Simulation summary

compound  space group  case  functional  remark  electron affinity (EA) [eV]  expt.
FeYF6(001) surface  Fm-3m  film 12.3 angstroms in thickness  GGA-PBEsol  -  6.6  -
CoV2BaO8(11-20) surface  P-3  film 7.7 angstroms in thickness  HISS  -  5.2  -
LiPoO2Br  P21/m  (001) surface, 21.5 Å film  r2SCAN+D3(BJ)-ATM  -  3.9  -
ZrLa2CaO6(10-10) surface  R-3  film 3.4 angstroms in thickness  GGA-PBEsol  -  1.7  -
KMnF3 (potassium manganese fluoride)  -  film, in (100) orientation,, ~9 Å thick, outermost F replaced by H  DFT-LDA  -  2.8  -
Bi2BaLi4(10-10) surface  R-3m  film 5.6 angstroms in thickness  HSE12  doubtful: the cells may differ in a second way, such as a distortion that only some of them made, so their differences needn't come from the stated change  2.3  -
VO2  I4/m  (100) surface, 15.0 Å film  HSE03  doubtful  6.2  -
ZnMg2O3(010) surface  Ama2  film 4.0 angstroms in thickness  GGA-PBEsol  -  3.4  -
La2O3 (lanthanum oxide)  R-3c  (0001) surface, film 5.1 angstroms in thickness  HSE06 hybrid DFT  -  0.8  La2O3 (P-3m1): electron affinity = 1.9 eV
Pt3SeS5  Cm  nanosheet, 1 ML  HSE06+D3  doubtful  4.1  -
KAuTe2  P4/mbm  (100) surface, 8.0 Å film  HSE06 hybrid DFT  -  4.1  -
InGa4As4Sb  Imm2  (010) surface, 8.3 Å film  mTASK  -  3.3  -
Au2TlRbI4(001) surface  I222  film 4.3 angstroms in thickness  GGA-PBEsol  -  3.0  -
half-Heusler RhTiSb(110) surface  -  film 4.3 angstroms in thickness  DFT-LDA  -  4.4  -
InAl2As3  Pmn21  (100) surface, 8.2 Å film  rev-vdW-DF2  -  4.0  -
Mg2Zn3S5  Imm2  (100) surface, 3.9 Å film  HISS  -  2.8  -
M-gadolinium tantalate(010) surface  -  film 16.5 angstroms in thickness  GGA-PBEsol  -  4.5  -
YFBr2  -  sheet  GGA-PBEsol  -  3.7  -
Ag3AsS4 (silver thioarsenate)  I-42m  (100) surface, film 8.4 angstroms in thickness  optPBE-vdW  -  4.9  -
arsenopyrite-type rhodium diphosphide(100) surface  P21/c  film 10.6 angstroms in thickness  rev-vdW-DF2  -  5.4  -
Ba2Ag2S2Se  C2/m  (001) surface, 17.8 Å film  HLE16  -  3.0  -
PdCsBr3(110) surface  C2/c  film 12.7 angstroms in thickness  GGA-PBEsol  -  4.1  -
BiAsSe3  -  sheet  GGA-PBEsol  doubtful  5.0  -
wolframite-type magnesium molybdate(110) surface  P2/c  film 10.9 angstroms in thickness  r2SCAN+rVV10  -  4.5  -